Th2Co17 (R-3m): calculated and measured properties

Net moment: experiment: 1.27 μB (saturation moment per atom, Th2Zn17 type, 0 K) | calculated: LDA 1.157 μB/atom; GGA-PBEsol 1.211 μB/atom; r²SCAN 1.397 μB/atom